Ti5Si3 (pentatitanium trisilicide) (No. 193), (10-10) surface plane, outer planes as cut: Si2/Ti2/Ti2/Ti2Si2 at depths of 0.0/0.4/0.9/2.5 Å by RPBE//rev-vdW-DF2 (remark: not checked against measurements) => surface energy per unit area 1.96 J/m²
CH3C(CH3)C(CH3)CH3 on CsCl-structured RuSi(110), mixed Ru/Si termination by detailed balance with unit sticking on optB88-vdW//rev-vdW-DF2 (remark: the same calculation in rev-vdW-DF2 missed its lab check on binding energies) => common logarithm of the desorption rate coefficient k_des in s⁻¹ at 200 °C 11.2, common logarithm of the desorption rate coefficient k_des in s⁻¹ at 300 °C 12.5, common logarithm of the desorption rate coefficient k_des in s⁻¹ at 400 °C 13.4
clean Si(100)-p(2×2) surface with asymmetric dimers, C atom (bonded to 2 H and O, and to Si of the surface) of intact adsorbed HCHO, coverage 0.85 per nm² by PBEsol ΔSCF on r2SCAN+rVV10 geometries => binding energy Eb of the carbon 1s level with respect to the vacuum level of the surface without adsorbates (calibrated to one measured line) 290.18 eV
B2 IrAl (Pm-3m), r2SCAN structure by PBEsol + Boltzmann transport with a constant relaxation time (remark: the same calculation in r2SCAN missed its lab check on Hall coefficients for a constant mean free path; the mean Hall coefficient's sign depends on the scattering that is assumed) => ordinary Hall coefficient R0 in the weak-field limit at 295 K (negative for electron-like carriers) 0.346 ×10⁻¹⁰ m³/C
an isolated pair of neutral Ga and Ta atoms, lowest electronic state found, positive if the Ta end is positive by scalar-relativistic r2SCAN => electric dipole moment μ(r = 2.4 Å) 0.35 D
amorphous oxide with a metal composition of In:Ga:Zn = 2:1:2, In atom (bonded to 5 O; to 6 O without the defect; 2.44 Å from the defect) at an O vacancy (charge 0; the missing O was bonded to 3 In and 1 Ga; nearest metals Ga at 1.6 Å, In at 1.9 Å, In at 2.4 Å, In at 2.4 Å and Ga at 3.5 Å) by DFT (r2SCAN) (remark: not checked against measurements; a learned potential made the glass; with the core hole its sign may differ) => initial-state chemical shift of the In 1s binding energy from its mean in the defect-free film -0.03 eV, change in the atom's initial-state In 1s binding energy on introducing the defect 0.36 eV
amorphous indium zinc oxide with an atomic In:Zn ratio of 2:1, In atom (bonded to 5 O; 2.52 Å from the defect) at interstitial H (charge -1; as a hydroxyl; nearest metals In at 2.3 Å, Zn at 2.3 Å, In at 2.4 Å, In at 2.5 Å and In at 2.9 Å) by HSE06 on r2SCAN geometries (remark: such values missed their lab check, which had only other elements; a learned potential made the glass; it may ionize in a larger cell; metals trap two of the electrons, and in HSE06 such forms are almost never as stable as charge +1; includes a lasting rearrangement of the glass) => ¹¹⁵In quadrupolar coupling constant C_Q -213 MHz
SiH2CH3 adsorbed on Si-terminated Mo5Si3(110) by RPBE//rev-vdW-DF2 (remark: the same calculation in rev-vdW-DF2 missed its lab check) => formation energy referenced to gas-phase CH4, SiH4 and H2 -0.43 eV
layered hexagonal (held flat) AlN with La on 8.33% of the cation sites, clamped to the wurtzite phase's (0001) plane at -3% biaxial strain, one quasi-random Al44La4N48 cell by r2SCAN+rVV10 => ECN(Al) 3.4, d_mean(Al), bond length 1.813 Å, ECN(La) 3.1, d_mean(La), bond length 2.236 Å, ECN(N) 3.2, d_mean(N), bond length 1.815 Å
gaseous AcOtBu⁺, doublet, cation of: tert-butyl acetate by ωB97X-D3(BJ) => lowest Hirshfeld spin population among the CH3 groups 0.00, max Hirshfeld ρ_spin on one CH3 group 0.09, lowest Hirshfeld spin population on one C atom that bears no H 0.00, highest Hirshfeld spin population on one C atom that bears no H 0.04, minimum Hirshfeld spin population on any O atom 0.03, highest O Hirshfeld spin population 0.79
GaSb (gallium antimonide) (No. 216), Zn substituting for Ga at an intrinsic stacking fault (ISF) on (111), charge -1 by PBEsol on r2SCAN geometries (remark: not checked against measurements) => dopant segregation energy at the site closest to the fault plane, taken from the side of the polar fault with the lower dopant energy, negative values meaning segregation is favored 0.030 eV, dopant segregation energy at the most favorable site near the fault, taken from the side of the polar fault with the lower dopant energy, negative values meaning segregation is favored 0.015 eV
B–O bond cleavage in B(OH)2-OSi(OH)3 (a borosilicate glass cluster model) by H3PO4 in aqueous solution, 3 further explicit waters, etchant at 1 mol/L, associative path by DLPNO-CCSD(T)/CBS//B3LYP-D4 plus ωB97M-V/SMD solvation (remark: this method missed its lab check) => overall free-energy barrier ΔG‡ (25 °C, largest climb from the reactants or any earlier minimum) 62.5 kJ/mol, log10 of the per-bond transition state theory rate in s⁻¹ at 25 °C in 1 M etchant 1.8
amorphous InGaZnO4 quenched at 270 K/ps, O atom (bonded to 3 In and 1 Zn; 3.04 Å from the defect) at an O vacancy holding two H (charge 0; as two H on metals; the missing O was bonded to 2 In, 1 Ga and 1 Zn; nearest metals Ga at 1.8 Å, In at 2.2 Å, In at 2.3 Å, Zn at 2.3 Å and In at 3.6 Å) by DFT (r2SCAN) (remark: not checked against measurements; a learned potential made the glass; with the core hole its sign may differ) => initial-state chemical shift of the O 1s binding energy from its mean in the defect-free film -0.16 eV, change in the atom's initial-state O 1s binding energy on introducing the defect 0.23 eV
polar orthorhombic (space group No. 29) HfO2 co-substituted with Gd (6.25% of cation sites) and Sc (6.25% of cation sites) plus compensating O-site vacancies (3.12% of O sites), stress-free, one quasi-random Hf28Gd2Sc2O62 cell, lowest unconstrained path found for polarization reversal in 32 formula units by r2SCAN+rVV10 (remark: 4f levels left out) => V/N_cation at the transition state 33.33 Å³, calculated band-gap energy (at the transition state) 4.75 eV
gas-phase reaction AlH2F → AlHF + H by a collision-limit estimate on r2SCAN-D4//PBE0-D3(BJ) (remark: not checked against measurements) => maximum possible log10 k∞ at 200 °C, k∞ in s⁻¹ -20.2, maximum possible log10 k∞ at 300 °C, k∞ in s⁻¹ -13.8, maximum possible log10 k∞ at 400 °C, k∞ in s⁻¹ -9.2
the gas-phase dissociative electron attachment e⁻ + SeF4 → SeF3 + F⁻ by B2GP-PLYP-D3(BJ)//ωB97X-D3(BJ) (remark: not checked against measurements) => thermochemical threshold at 0 K 0.44 eV
gaseous OsCl4, name: osmium tetrachloride by ωB97M-V//ωB97X-D3(BJ) (remark: a ground state's spin is unsure) => proportion of Cl 3p character in the vertically ionised molecular orbital 52 %, proportion of Os 5d character in the vertically ionised molecular orbital 46 %, rms radius of the hole orbital for vertical ionization 1.9 Å
w-Al0.67Sc0.33N:B with B at 8.33% of cation sites, (0001) film at +1% biaxial strain, one quasi-random Al28Sc16B4N48 cell by r2SCAN+rVV10 => mean in-plane Born effective charge of Al (plane normal to c) 2.65 e, mean BEC of Al along c 2.79 e, mean in-plane Born effective charge of Sc (plane normal to c) 3.10 e, mean BEC of Sc along c 3.41 e, mean in-plane Born effective charge of B (plane normal to c) 2.37 e, mean BEC of B along c 2.48 e
aqueous oxidation of the Si-H bond of SiH(SiH3)2-H (a cluster model of silicon) by H2O2 with NH3, 3 further explicit waters, etchant at 1 mol/L, its parts already together, multistep oxidation by DLPNO-CCSD(T)/CBS//B3LYP-D4 plus ωB97M-V/SMD solvation (remark: this method missed its lab check) => relative Gibbs energy of the pre-reactive complex (25 °C, separated reactants as zero) 29.3 kJ/mol, free energy of the Si–O bond-forming transition state TS1 relative to the isolated reactants at 25 °C 69.4 kJ/mol, free energy of the adduct intermediate relative to the isolated reactants at 25 °C 63.3 kJ/mol, Gibbs free energy of TS2 (H–O bond formation, Si–H and O–O bond cleavage) relative to the separated reactants at 25 °C 104.7 kJ/mol, Gibbs free energy of the product complex relative to the separated reactants at 25 °C -387.9 kJ/mol
α-Al2O3 (R-3c), C on Al's site next to C on Al's site, charge -4, C1 symmetry, local vibrational mode: the 4th highest of 5, shared by the defect's C and C by DFT (r2SCAN) (remark: its lab check passed, but had no case like this) => harmonic vibrational frequency 1067 cm⁻¹, harmonic frequency with both ¹²C atoms of the defect replaced by ¹³C 1043 cm⁻¹
bare Ru(0001) surface, reaction OctSH → C8H17S* + H* (by C-H scission; OctSH = 1-octanethiol), 1.57 nm² cell by optB88-vdW//r2SCAN+rVV10 (remark: r2SCAN+rVV10 missed its lab check on barriers) => apparent barrier (transition state vs. separated reactants) -1.43 eV
gaseous Ge(O)H2⁺, doublet, cation of: dihydridooxogermanium by ωB97X-D3(BJ) (remark: the ion is at best metastable) => vibrational wavenumber in the harmonic approximation (mode 1 out of 6, lowest first) 483 cm⁻¹, vibrational wavenumber in the harmonic approximation (mode 2 out of 6, lowest first) 660 cm⁻¹, vibrational wavenumber in the harmonic approximation (mode 3 out of 6, lowest first) 786 cm⁻¹, vibrational wavenumber in the harmonic approximation (mode 4 out of 6, lowest first) 810 cm⁻¹, vibrational wavenumber in the harmonic approximation (mode 5 out of 6, lowest first) 2252 cm⁻¹, vibrational wavenumber in the harmonic approximation (mode 6 out of 6, lowest first) 2304 cm⁻¹
t-ZrO2 (110) slab in vacuum (P42/nmc, 8 cation layers), indexed on a 3.6 × 3.6 × 5.2 Å cell, bare by HSE06 on r2SCAN+rVV10 geometries (remark: not checked against measurements) => ΔE_bulk of the parent phase relative to the m-phase (P21/c) 95.3 meV per cation
LaAuGe (P63mc), r2SCAN structure by HSE06 + Boltzmann transport with a constant mean free path (remark: not checked against measurements) => transverse orbital magnetoresistance Δρ/ρ at Bλ = 100 T nm (averaged over three axes) 1.4 %, transverse orbital magnetoresistance Δρ/ρ at Bλ = 1000 T nm (averaged over three axes) 88 %, longitudinal orbital MR (three-axis average, field × mean free path = 100 T nm) 0.033 %, longitudinal orbital MR (three-axis average, field × mean free path = 1000 T nm) 0.72 %
gas-phase reaction e + ZnCl(OH) → Zn(OH) + Cl⁺ + 2e by B2GP-PLYP-D3(BJ)//ωB97X-D3(BJ) (remark: not checked against measurements) => thermochemical threshold at 0 K 17.29 eV
SiH(NMe2)3 adsorbed on bare Cu(111), coverage 1.14 per nm², intact by vdW-DF2 (remark: the same calculation in r2SCAN+rVV10 missed its lab check) => adsorption energy (negative if bound) -0.68 eV
In2O3 (amorphous), O atom (bonded to 3 In at 2.06 to 2.23 Å), defect-free, quenched sample 4 by r2SCAN with semicore states (remark: such values missed their lab check; a learned potential made the glass) => C_Q(¹⁷O) 5.56 MHz
the reaction Ta(NH2)Cl* → Ta(NH2)* + Cl* on N-terminated ε-TaN(10-11) by harmonic transition-state theory on r2SCAN+rVV10//rev-vdW-DF2 (remark: the same calculation in rev-vdW-DF2 missed its lab check on barriers) => log10(kf/s⁻¹) at 200 °C 4.9, log10(kf/s⁻¹) at 300 °C 6.2, log10(kf/s⁻¹) at 400 °C 7.2, log10 of the reverse rate constant in s⁻¹ at 300 °C, per site at unit coverages 8.7
Al3Sc (scandium trialuminide) (No. 221), O bound to the Sc vacancy, O next to 3 Al by r2SCAN+rVV10 on rescaled r2SCAN geometries (remark: not checked against measurements) => binding energy Eb between the vacancy and the O interstitial (zero-point vibrations omitted, positive if binding is favourable) 0.24 eV, energy released when the vacancy captures an interstitial O atom (positive if exothermic, with r²SCAN zero-point correction) 0.24 eV
gas-phase reaction Hf(iPr)(NMe2)3 → Hf(NMe2)3 + iPr by a collision-limit estimate on PBE0-D3(BJ) (remark: not checked against measurements) => maximum possible log10 k∞ at 200 °C, k∞ in s⁻¹ -10.6, maximum possible log10 k∞ at 300 °C, k∞ in s⁻¹ -5.3, maximum possible log10 k∞ at 400 °C, k∞ in s⁻¹ -1.6
reaction Ni(tmeda)Cl2* → Ni(CH3N(CH2)CH2CH2N(CH3)CH3)Cl2* + H* on Al/Ni-terminated NiAl(110) precovered with 6.1 Cl per nm², 1.64 nm² cell, tmeda: tetramethylethylenediamine by harmonic transition-state theory on rev-vdW-DF2 (remark: this method missed its lab check on clean surfaces' barriers; the search may have missed a lower arrangement of the layer; the barrier may be too low, as DFT didn't follow the whole path; may be too fast, as any rise to the separated fragments isn't counted) => log10(kf/s⁻¹) at 200 °C 2.0, log10(kf/s⁻¹) at 300 °C 4.0, log10(kf/s⁻¹) at 400 °C 5.5
TiC (Fm-3m), slip by 1/2[1-10] on (110) by DFT (r2SCAN) => length of the slip vector, b 3.060 Å